PET-OMAD-S (machine-learned potential) predicts that Mg5Sr (F-43m, #216) has a shear modulus (Hill average) of 13.76 GPa, a Young's modulus (Hill average) of 35.59 GPa, an elastic constant C11 of 39.54 GPa, an elastic constant C12 of 23.27 GPa, an elastic constant C44 of 19.57 GPa and a Poisson's ratio (Hill average) of 0.293.

MACE-MPA-0+D3(BJ) (machine-learned potential) gives MgLiKSe2 (I-4m2, #119) a shear modulus (Hill average) of 13.38 GPa, a Young's modulus (Hill average) of 34.87 GPa, an elastic constant C11 of 62.44 GPa, an elastic constant C12 of 8.62 GPa, an elastic constant C13 of 15.30 GPa and an elastic constant C33 of 62.52 GPa.

PET-OMat-S (machine-learned potential) gives W4Nb2TaMo (C2/m, #12) a shear modulus (Hill average) of 85.17 GPa, a Young's modulus (Hill average) of 228.9 GPa, a Poisson's ratio (Hill average) of 0.344, a longitudinal speed of sound in a polycrystal of 4.918 km/s, a transverse speed of sound in a polycrystal of 2.398 km/s and an elastic Debye temperature of 313.2 K.

PET-OMAD-S (machine-learned potential) gives SnZnTe2 (R-3m, #166) a shear modulus (Hill average) of 22.61 GPa, a Young's modulus (Hill average) of 58.97 GPa, an elastic constant C11 of 73.81 GPa, an elastic constant C12 of 35.29 GPa, an elastic constant C13 of 37.70 GPa and an elastic constant C33 of 84.29 GPa.

MACE-MPA-0 (machine-learned potential) predicts that Ta2W3IrAl2 (P4mm) has a shear modulus (Hill average) of 71.17 GPa, a Young's modulus (Hill average) of 194.0 GPa, an elastic constant C11 of 277.9 GPa, an elastic constant C12 of 210.2 GPa, an elastic constant C13 of 195.4 GPa and an elastic constant C33 of 379.8 GPa.

PET-OMat-S (machine-learned potential) predicts that Al2Cd3La (P6/mmm, #191) has a shear modulus (Hill average) of 20.40 GPa, a Young's modulus (Hill average) of 54.54 GPa, an elastic constant C11 of 76.80 GPa, an elastic constant C12 of 48.91 GPa, an elastic constant C13 of 37.22 GPa and an elastic constant C33 of 101.3 GPa.

PET-OMat-S+D3(BJ) (machine-learned potential) gives OsTaLiGe (F-43m, #216) a shear modulus (Hill average) of 94.02 GPa, a Young's modulus (Hill average) of 243.7 GPa, an elastic constant C11 of 270.9 GPa, an elastic constant C12 of 163.1 GPa, an elastic constant C44 of 136.5 GPa and a Poisson's ratio (Hill average) of 0.296.

rigid-ion Morse (force field) gives Mg2GeO4 (magnesium orthogermanate) (I-42m, #121) (remark: doubtful: it relaxed to a cell whose proportions differ from the given one's by over 8%) a shear modulus (Hill average) of 20.13 GPa, a Young's modulus (Hill average) of 55.97 GPa, an elastic constant C11 of 86.89 GPa, an elastic constant C12 of 77.00 GPa, an elastic constant C13 of 87.95 GPa and an elastic constant C33 of 120.4 GPa. In the lab, Mg2GeO4 (spinel, Fd-3m) shows a shear modulus of 110 GPa (single crystal, 298 K).

SevenNet-l3i5 (machine-learned potential) predicts that Al4InRhY (P4/mmm, #123) has a shear modulus (Hill average) of 38.78 GPa, a Young's modulus (Hill average) of 102.3 GPa, an elastic constant C11 of 158.1 GPa, an elastic constant C12 of 55.69 GPa, an elastic constant C13 of 69.13 GPa and an elastic constant C33 of 145.9 GPa.

vdW-DF-cx predicts that BaTiF6 (Fm-3m) has a shear modulus (Hill average) of 15.44 GPa, a Young's modulus (Hill average) of 41.91 GPa, an elastic constant C11 of 126.2 GPa, an elastic constant C12 of 10.44 GPa and an elastic constant C44 of 3.51 GPa.

PET-OMat-S (machine-learned potential) predicts that Be4AgLiNa2Sb4 (C2/m, #12) has a shear modulus (Hill average) of 12.80 GPa, a Young's modulus (Hill average) of 34.37 GPa, a highest zone-centre vibration of the computed cell of 461.3 cm⁻¹, a Poisson's ratio (Hill average) of 0.343, a longitudinal speed of sound in a polycrystal of 3.419 km/s and a transverse speed of sound in a polycrystal of 1.671 km/s.

rVV10 predicts that Ga4Te3Se (P3m1) has a shear modulus (Hill average) of 14.72 GPa, a Young's modulus (Hill average) of 37.44 GPa, an elastic constant C11 of 68.57 GPa, an elastic constant C12 of 19.09 GPa, an elastic constant C13 of 11.91 GPa and an elastic constant C33 of 36.54 GPa.

GGA-PBEsol predicts that NaC2N2Br (C2/m) has a shear modulus (Hill average) of 7.63 GPa, a Young's modulus (Hill average) of 20.08 GPa, a Poisson's ratio (Hill average) of 0.316, a longitudinal speed of sound in a polycrystal of 3.476 km/s and a transverse speed of sound in a polycrystal of 1.805 km/s.

SevenNet-l3i5 (machine-learned potential) predicts that MoNbTa2C3 (R3m, #160) has a shear modulus (Hill average) of 94.95 GPa, a Young's modulus (Hill average) of 253.6 GPa, an elastic constant C11 of 396.9 GPa, an elastic constant C12 of 196.9 GPa, an elastic constant C13 of 188.8 GPa and an elastic constant C33 of 370.6 GPa.

GGA-PBEsol predicts that CdCa3O4 (Pm-3m, #221) has a shear modulus (Hill average) of 73.61 GPa, a Young's modulus (Hill average) of 183.7 GPa, a highest zone-centre vibration of the computed cell of 377.4 cm⁻¹, an energy of mixing from CaO and CdO in the Fm-3m structure of -12.48 meV/atom, a Poisson's ratio (Hill average) of 0.247 and a longitudinal speed of sound in a polycrystal of 6.896 km/s.

PET-MAD-S 1.6 (machine-learned potential) gives ordered ZnSn0.5Si0.5Sb2 (I-4, #82) a shear modulus (Hill average) of 27.10 GPa, a Young's modulus (Hill average) of 68.66 GPa, an elastic constant C11 of 73.21 GPa, an elastic constant C12 of 36.31 GPa, an elastic constant C13 of 37.13 GPa and an elastic constant C33 of 74.66 GPa.

PET-MAD-S 1.6 (machine-learned potential) predicts that In3Cu3AuAg2Y3 (Imm2, #44) has a shear modulus (Hill average) of 23.61 GPa, a Young's modulus (Hill average) of 64.30 GPa, a highest zone-centre vibration of the computed cell of 169.8 cm⁻¹, an energy of mixing from YAgCuIn and YAuCuIn in the F-43m structure of -2.300 meV/atom, a Poisson's ratio (Hill average) of 0.362 and a longitudinal speed of sound in a polycrystal of 3.574 km/s.

GGA-PBEsol predicts that Fr2Cs6Te3Se (Fmm2) has a shear modulus (Hill average) of 4.46 GPa, a Young's modulus (Hill average) of 11.89 GPa, a Poisson's ratio (Hill average) of 0.332, a longitudinal speed of sound in a polycrystal of 2.030 km/s and a transverse speed of sound in a polycrystal of 1.019 km/s.

PET-MAD-S 1.6+D3(BJ) (machine-learned potential) gives Zn4SeS3Br4 (P1) a shear modulus (Hill average) of 14.19 GPa, a Young's modulus (Hill average) of 35.17 GPa, a Poisson's ratio (Hill average) of 0.239, a longitudinal speed of sound in a polycrystal of 3.102 km/s, a transverse speed of sound in a polycrystal of 1.816 km/s and an elastic Debye temperature of 206.9 K.

PET-OMat-S (machine-learned potential) gives InZn2Lu (Fm-3m, #225) a shear modulus (Hill average) of 22.52 GPa, a Young's modulus (Hill average) of 60.74 GPa, an elastic constant C11 of 89.57 GPa, an elastic constant C12 of 55.40 GPa, an elastic constant C44 of 27.09 GPa and a Poisson's ratio (Hill average) of 0.348.

r2SCAN meta-GGA gives RbPN2 (Fd-3m, #227) a shear modulus (Hill average) of 129.2 GPa, a Young's modulus (Hill average) of 314.7 GPa, an elastic constant C11 of 291.7 GPa, an elastic constant C12 of 133.3 GPa and an elastic constant C44 of 179.3 GPa.

PET-OMAD-S (machine-learned potential) gives B2 AlPd (Pm-3m, #221) a shear modulus (Hill average) of 53.39 GPa, a Young's modulus (Hill average) of 143.5 GPa, an elastic constant C11 of 190.7 GPa, an elastic constant C12 of 134.9 GPa, an elastic constant C44 of 82.28 GPa and a Poisson's ratio (Hill average) of 0.344.

PET-OMat-S (machine-learned potential) predicts that GeSi11 (P-4m2, #115) has a shear modulus (Hill average) of 59.08 GPa, a Young's modulus (Hill average) of 143.8 GPa, an elastic constant C11 of 172.7 GPa, an elastic constant C12 of 27.54 GPa, an elastic constant C13 of 54.33 GPa and an elastic constant C33 of 144.0 GPa.

HSE06 hybrid DFT predicts that Sr4As (Pm-3m, #221) has a shear modulus (Hill average) of 11.42 GPa, a Young's modulus (Hill average) of 28.90 GPa, an elastic constant C11 of 44.24 GPa, an elastic constant C12 of 8.70 GPa, an elastic constant C44 of 8.43 GPa and a Poisson's ratio (Hill average) of 0.266.

PET-MAD-S 1.6 (machine-learned potential) gives In2Al2As3Bi (R3m) a shear modulus (Hill average) of 25.62 GPa, a Young's modulus (Hill average) of 66.63 GPa, an elastic constant C11 of 91.51 GPa, an elastic constant C12 of 37.86 GPa, an elastic constant C13 of 34.08 GPa and an elastic constant C33 of 106.5 GPa.

PET-OMAD-S (machine-learned potential) gives Ti3MgN (Pm-3m, #221) a shear modulus (Hill average) of 63.90 GPa, a Young's modulus (Hill average) of 166.4 GPa, an elastic constant C11 of 214.8 GPa, an elastic constant C12 of 103.0 GPa, an elastic constant C44 of 69.87 GPa and a Poisson's ratio (Hill average) of 0.302.

r2SCAN meta-GGA gives Ga3BNP3 (Amm2, #38) a shear modulus (Hill average) of 82.32 GPa, a Young's modulus (Hill average) of 200.9 GPa, a Poisson's ratio (Hill average) of 0.220, a Vickers hardness (empirical estimate) of 12.43 GPa, a longitudinal speed of sound in a polycrystal of 7.274 km/s and a transverse speed of sound in a polycrystal of 4.356 km/s.

PET-MAD-S 1.6+D3(BJ) (machine-learned potential) predicts that K4InIBr4 (I4/m) has a shear modulus (Hill average) of 7.79 GPa, a Young's modulus (Hill average) of 20.17 GPa, an elastic constant C11 of 35.28 GPa, an elastic constant C12 of 9.48 GPa, an elastic constant C13 of 4.28 GPa and an elastic constant C33 of 40.51 GPa.

SevenNet-0 (machine-learned potential) gives PdK2O3 (C2/m, #12) a shear modulus (Hill average) of 30.56 GPa, a Young's modulus (Hill average) of 80.61 GPa, a Poisson's ratio (Hill average) of 0.319, a longitudinal speed of sound in a polycrystal of 5.149 km/s, a transverse speed of sound in a polycrystal of 2.656 km/s and an elastic Debye temperature of 360.1 K.

MACE-MPA-0 (machine-learned potential) gives ordered Ti0.5Zr0.5TaN2 (Pmm2, #25) a shear modulus (Hill average) of 161.2 GPa, a Young's modulus (Hill average) of 406.8 GPa, a Poisson's ratio (Hill average) of 0.262, a longitudinal speed of sound in a polycrystal of 6.804 km/s, a transverse speed of sound in a polycrystal of 3.865 km/s and an elastic Debye temperature of 580.2 K.

PET-MAD-S 1.6 (machine-learned potential) gives AlGaBNAs2 (Cm, #8) a shear modulus (Hill average) of 60.09 GPa, a Young's modulus (Hill average) of 148.3 GPa, a highest zone-centre vibration of the computed cell of 887.5 cm⁻¹, a Poisson's ratio (Hill average) of 0.234, a longitudinal speed of sound in a polycrystal of 6.033 km/s and a transverse speed of sound in a polycrystal of 3.555 km/s.

GGA-PBEsol predicts that GaIn2SbAs2 (I-4m2, #119) has a shear modulus (Hill average) of 25.79 GPa, a Young's modulus (Hill average) of 66.64 GPa, an elastic constant C11 of 91.97 GPa, an elastic constant C12 of 26.82 GPa, an elastic constant C13 of 41.59 GPa and an elastic constant C33 of 76.64 GPa.